Simulation summary

When Cs2TaNiAs2 (P-4m2) is calculated with r²SCAN+rVV10, the ρ is 5.41 g/cm^3, the decomposition energy (negative if stable) is 93 meV per atom, the crystal binding energy relative to isolated atoms is 3.97 eV per atom and the electronic DOS g(E_F) is 0.63 per eV per atom.
When Cs2Sn2Te5 (I-42m) is calculated with HSE06+D3, the magnetic moment is 0.0 μB/atom.
When Sr12Tl6NaCsO16 (P3m1) is calculated with r²SCAN+rVV10, the ρ is 6.33 g/cm^3, the decomposition energy (negative if stable) is 3 meV per atom and the crystal binding energy relative to isolated atoms is 4.69 eV per atom.
We ran r²SCAN on ScAg2S2Cl (P-3m1) and found that its ρ is 4.47 g/cm^3, its decomposition energy (negative if stable) is 93 meV per atom and its crystal binding energy relative to isolated atoms is 3.94 eV per atom.
We ran r²SCAN on Sn5InFe5MnSc (Cmmm) and found that its heat of formation is -0.1 eV per atom.
We ran HSE06 on Mo2ZnO7 (P21/c) and found that its calculated minimum direct energy gap is 4.97 eV.
When Ru2AcSi2 (I4/mmm) is calculated with r²SCAN, the ρ is 8.49 g/cm^3, the crystal binding energy relative to isolated atoms is 5.98 eV per atom and the electronic DOS g(E_F) is 0.31 per eV per atom.
When Ru2SmSi2 (I4/mmm) is calculated with r²SCAN, the cell volume per atom is 17 Å^3/atom.
When P on S's site in RbCuGaAlS4 (C2/c) is calculated with r²SCAN, against HSE06's band edges, the donor energy level below the bottom of the conduction band is 2.32 eV, the E_A − E_V is 1.39 eV, the min(E_T − E_V, E_C − E_T) for the deepest defect level is 1.39 eV and the classical carrier capture barrier ΔE_b is 1.29 eV.
When the hydrogen interstitial (H_i) in Pd3B (Pnma) is calculated with r²SCAN, the E_bind (single H interstitial) is -0.22 eV, the volume change on inserting one H atom is 2.4 Å³ and the H-induced change in net cell magnetic moment (one atom added) is 0.00 Bohr magnetons.
We ran the study of adsorption in HSE06+D4 (starting from r²SCAN's structures) on a (010) slab of Sc2Te3 (C2/m) and found that its HSE06-D4 adsorption energy of CO is -0.73 eV.
When B8 BaO is calculated with r²SCAN, the ρ is 6.20 g/cm^3, the decomposition energy (negative if stable) is 15 meV per atom and the crystal binding energy relative to isolated atoms is 5.18 eV per atom. Experiment gives BaO (Fm-3m) a cohesive energy of 983 kJ/mol, or 5.09 eV per atom (298 K, standard enthalpy of atomisation). Experiment gives BaO (cubic, Fm-3m) a density of 5.992 g/cm³ (single crystal, 298 K).
We ran HSE06 on Fe3Al2Si3O12 (Ia-3d) and found that its calculated minimum direct energy gap is 3.89 eV, its ρ is 4.32 g/cm^3 and its decomposition energy (negative if stable) is 22 meV per atom. Experiment gives it a density of 4.315 g/cm³ (almandine, X-ray density, synthetic end member).
We ran r²SCAN on Y8Th4Co5Al (Immm) and found that its elastic shear modulus is 27 GPa and its E is 71 GPa.
When TaAg3Te3Se (R3m) is calculated with r²SCAN, the ρ is 6.16 g/cm^3, the decomposition energy (negative if stable) is 10 meV per atom and the crystal binding energy relative to isolated atoms is 3.56 eV per atom.
When GdSb11As12Te36 (Cm) is calculated with r²SCAN+rVV10, the heat of formation is -0.1 eV per atom.
We ran r²SCAN on a (120) slab of HfAl4Sc3La8O24 (P4/m) and found that its specific surface energy is 1.4 J m⁻².
We ran r²SCAN on a (031) slab of Be2Zn23S24 (Cm) (remark: may be polar) and found that its specific surface energy is 0.7 J m⁻².
When Ti12Li8B32I (R-3m) is calculated with r²SCAN, the magnetic moment is 0.0 μB/atom.
We ran PBEsol on VRe3C2 (P63/mmc) and found that its bulk modulus B is 381 GPa.
We ran r²SCAN+rVV10 on Ba2SiSe4 (Pnma) and found that its cell volume per atom is 30 Å^3/atom.
We ran HSE06 (on a learned potential's structures, which DFT didn't relax again where its forces were small, with any size correction from that potential's own relaxations, and in HSE06's lattice) on Ti3V2O9 (C2/c) (remark: here with no correction for the supercell's size) and found that its HSE06 hybrid-functional 3D percolation barrier for oxygen vacancy hopping is 2.12 eV.
When Pt3Te8 (R-3) is calculated with r²SCAN+rVV10, the heat of formation is -0.3 eV per atom.
When ThAlY3Ge3O14 (R-3m) is calculated with r²SCAN, the heat of formation is -3.0 eV per atom.